Calculated properties

r²SCAN gives Fe₃NiPt₁₂ [P4/mmm] a Drude plasma energy ħΩ_p of 5.12 eV, a v_F,rms of 4.64 ×10⁵ m/s, a λ × ρ_0 of 10.3 ×10⁻¹⁶ Ω m², a minimum plasma frequency of 4.61 eV, a max. plasma freq. of 5.36 eV and a best-axis ρλ of 9.30 ×10⁻¹⁶ Ω m². r²SCAN predicts that Y2Ni4CuGa3 [P-4m2] has a Drude plasma energy ħΩ_p of 4.19 eV, a v_F,rms of 4.19 ×10⁵ m/s, a λ × ρ_0 of 12.9 ×10⁻¹⁶ Ω m², a minimum plasma frequency of 3.30 eV, a max. plasma freq. of 4.58 eV and a best-axis ρλ of 10.5 ×10⁻¹⁶ Ω m². r²SCAN gives Al₂BaCu₃ [Cmcm] a Drude plasma energy ħΩ_p of 3.35 eV, a v_F,rms of 4.27 ×10⁵ m/s, a λ × ρ_0 of 20.5 ×10⁻¹⁶ Ω m², a minimum plasma frequency of 2.85 eV, a max. plasma freq. of 3.93 eV and a best-axis ρλ of 16.1 ×10⁻¹⁶ Ω m². r²SCAN predicts that Ca₂Ga₂Rh₅Si [P4/mbm] has a Drude plasma energy ħΩ_p of 2.68 eV, a v_F,rms of 4.12 ×10⁵ m/s, a λ × ρ_0 of 30.9 ×10⁻¹⁶ Ω m², a minimum plasma frequency of 2.48 eV, a max. plasma freq. of 2.78 eV and a best-axis ρλ of 29.2 ×10⁻¹⁶ Ω m². r²SCAN gives ordered Mg₀.₅Zn₀.₅Al [I4̄m2] a Drude plasma energy ħΩ_p of 9.65 eV, a v_F,rms of 13.3 ×10⁵ m/s, a λ × ρ_0 of 7.25 ×10⁻¹⁶ Ω m², a minimum plasma frequency of 9.61 eV, a max. plasma freq. of 9.71 eV and a best-axis ρλ of 7.17 ×10⁻¹⁶ Ω m². r2SCAN+rVV10 predicts that PtSbSr [P6̄m2] has a Drude plasma energy ħΩ_p of 4.59 eV, a v_F,rms of 6.10 ×10⁵ m/s, a λ × ρ_0 of 17.9 ×10⁻¹⁶ Ω m², a minimum plasma frequency of 0.90 eV, a max. plasma freq. of 5.58 eV and a best-axis ρλ of 12.3 ×10⁻¹⁶ Ω m². r²SCAN predicts that Au₃FePd₆ [P2₁/m] has a Drude plasma energy ħΩ_p of 4.59 eV, a v_F,rms of 4.77 ×10⁵ m/s, a λ × ρ_0 of 14.5 ×10⁻¹⁶ Ω m², a minimum plasma frequency of 4.32 eV, a max. plasma freq. of 4.77 eV and a best-axis ρλ of 13.4 ×10⁻¹⁶ Ω m². r²SCAN predicts that GeLaRh₂Sb [P4/nmm] has a Drude plasma energy ħΩ_p of 3.62 eV, a v_F,rms of 4.36 ×10⁵ m/s, a λ × ρ_0 of 17.6 ×10⁻¹⁶ Ω m², a minimum plasma frequency of 1.92 eV, a max. plasma freq. of 4.22 eV and a best-axis ρλ of 13.1 ×10⁻¹⁶ Ω m². r²SCAN gives Ag₃AuZn₄ [I4/mmm] a Drude plasma energy ħΩ_p of 8.84 eV, a v_F,rms of 14.1 ×10⁵ m/s, a λ × ρ_0 of 9.11 ×10⁻¹⁶ Ω m², a minimum plasma frequency of 8.69 eV, a max. plasma freq. of 8.92 eV and a best-axis ρλ of 8.87 ×10⁻¹⁶ Ω m². r²SCAN predicts that IrSi₂Zr [Cmcm] has a Drude plasma energy ħΩ_p of 4.18 eV, a v_F,rms of 4.39 ×10⁵ m/s, a λ × ρ_0 of 13.5 ×10⁻¹⁶ Ω m², a minimum plasma frequency of 2.93 eV, a max. plasma freq. of 5.06 eV and a best-axis ρλ of 9.97 ×10⁻¹⁶ Ω m². r²SCAN gives Co₇La₁₂Sc [R3̄] a Drude plasma energy ħΩ_p of 1.61 eV, a v_F,rms of 1.76 ×10⁵ m/s, a λ × ρ_0 of 36.6 ×10⁻¹⁶ Ω m², a minimum plasma frequency of 1.54 eV, a max. plasma freq. of 1.64 eV and a best-axis ρλ of 34.9 ×10⁻¹⁶ Ω m². r²SCAN predicts that Al₂Au₄MgY [R3̄m] has a Drude plasma energy ħΩ_p of 5.91 eV, a v_F,rms of 8.24 ×10⁵ m/s, a λ × ρ_0 of 12.2 ×10⁻¹⁶ Ω m², a minimum plasma frequency of 4.97 eV, a max. plasma freq. of 6.32 eV and a best-axis ρλ of 11.0 ×10⁻¹⁶ Ω m². r²SCAN predicts that Ag₂NiSc₆ [Amm2] has a Drude plasma energy ħΩ_p of 1.96 eV, a v_F,rms of 1.76 ×10⁵ m/s, a λ × ρ_0 of 25.4 ×10⁻¹⁶ Ω m², a minimum plasma frequency of 1.70 eV, a max. plasma freq. of 2.36 eV and a best-axis ρλ of 20.0 ×10⁻¹⁶ Ω m². r2SCAN+rVV10 gives AsSr₄ [Pm3̄m] a Drude plasma energy ħΩ_p of 1.51 eV, a v_F,rms of 2.63 ×10⁵ m/s, a λ × ρ_0 of 64.2 ×10⁻¹⁶ Ω m² and a spin polarisation of the current of -30 %. r²SCAN gives ordered Mg₁.₅Zn₀.₅Cu [P4/mmm] a Drude plasma energy ħΩ_p of 8.00 eV, a v_F,rms of 11.8 ×10⁵ m/s, a λ × ρ_0 of 9.57 ×10⁻¹⁶ Ω m², a minimum plasma frequency of 7.87 eV, a max. plasma freq. of 8.06 eV and a best-axis ρλ of 9.38 ×10⁻¹⁶ Ω m². r²SCAN gives AgErMg [P6̄2m] a Drude plasma energy ħΩ_p of 4.04 eV, a v_F,rms of 4.34 ×10⁵ m/s, a λ × ρ_0 of 14.4 ×10⁻¹⁶ Ω m², a minimum plasma frequency of 3.41 eV, a max. plasma freq. of 5.07 eV and a best-axis ρλ of 8.69 ×10⁻¹⁶ Ω m². r²SCAN predicts that B19 PtV has a Drude plasma energy ħΩ_p of 3.37 eV, a v_F,rms of 3.63 ×10⁵ m/s, a λ × ρ_0 of 17.1 ×10⁻¹⁶ Ω m², a minimum plasma frequency of 3.07 eV, a max. plasma freq. of 3.71 eV and a best-axis ρλ of 16.1 ×10⁻¹⁶ Ω m². r²SCAN predicts that La₄PtRh [P2₁/m] has a Drude plasma energy ħΩ_p of 3.25 eV, a v_F,rms of 3.52 ×10⁵ m/s, a λ × ρ_0 of 17.5 ×10⁻¹⁶ Ω m², a minimum plasma frequency of 2.92 eV, a max. plasma freq. of 3.59 eV and a best-axis ρλ of 14.5 ×10⁻¹⁶ Ω m². r²SCAN gives CuRhSi [P4/nmm] a Drude plasma energy ħΩ_p of 4.05 eV, a v_F,rms of 7.92 ×10⁵ m/s, a λ × ρ_0 of 25.0 ×10⁻¹⁶ Ω m², a minimum plasma frequency of 3.43 eV, a max. plasma freq. of 4.33 eV and a best-axis ρλ of 22.5 ×10⁻¹⁶ Ω m². r²SCAN gives Ti3Mo3Ga2 [Pmm2] a Drude plasma energy ħΩ_p of 2.61 eV, a v_F,rms of 1.85 ×10⁵ m/s, a λ × ρ_0 of 15.2 ×10⁻¹⁶ Ω m², a minimum plasma frequency of 2.27 eV, a max. plasma freq. of 2.78 eV and a best-axis ρλ of 13.3 ×10⁻¹⁶ Ω m². r2SCAN+U predicts that Sr4MnRuO8 [P4/mmm] has a Drude plasma energy ħΩ_p of 2.08 eV, a v_F,rms of 4.44 ×10⁵ m/s, a λ × ρ_0 of 55.6 ×10⁻¹⁶ Ω m², a minimum plasma frequency of 0.05 eV, a max. plasma freq. of 2.54 eV and a best-axis ρλ of 37.1 ×10⁻¹⁶ Ω m². r²SCAN gives Y5Zr [Cm] a Drude plasma energy ħΩ_p of 1.82 eV, a v_F,rms of 2.14 ×10⁵ m/s, a λ × ρ_0 of 33.6 ×10⁻¹⁶ Ω m², a minimum plasma frequency of 1.29 eV, a max. plasma freq. of 2.47 eV and a best-axis ρλ of 18.8 ×10⁻¹⁶ Ω m². r²SCAN gives Y2Pd [I4/mmm] a Drude plasma energy ħΩ_p of 4.22 eV, a v_F,rms of 5.17 ×10⁵ m/s, a λ × ρ_0 of 14.8 ×10⁻¹⁶ Ω m², a minimum plasma frequency of 4.04 eV, a max. plasma freq. of 4.31 eV and a best-axis ρλ of 13.9 ×10⁻¹⁶ Ω m². r²SCAN predicts that CuLa₃Pd₂ [P2₁/m] has a Drude plasma energy ħΩ_p of 2.55 eV, a v_F,rms of 2.90 ×10⁵ m/s, a λ × ρ_0 of 23.9 ×10⁻¹⁶ Ω m², a minimum plasma frequency of 2.36 eV, a max. plasma freq. of 2.83 eV and a best-axis ρλ of 19.9 ×10⁻¹⁶ Ω m².